DFT results

When Be on a lattice site in diamond cubic elemental silicon (Fd3̄m) (S = 1/2 center, net charge -1, symmetry ~C3v) is calculated with r²SCAN on HSE06 geometries (remark: probably depends on the cell's size), the net spin on all the Be atoms is 0.10 electrons and the net spin on all the Si atoms is 0.90 electrons.